| crystal | space group | method | result |
|---|---|---|---|
| monoclinic TiAu6 | C2/m | r2SCAN meta-GGA | atomic volume 17.1 Å3/atom |
| trigonal NaCo2F6 | P312 | r²SCAN+U | atomic volume 11.6 Å3/atom |
| monoclinic Co2NiB2 | C2/m | r2SCAN meta-GGA | formation enthalpy -0.23 eV atom⁻¹ |
| SiSeF8 | P-421m | r²SCAN+rVV10 | formation enthalpy -2.60 eV atom⁻¹ |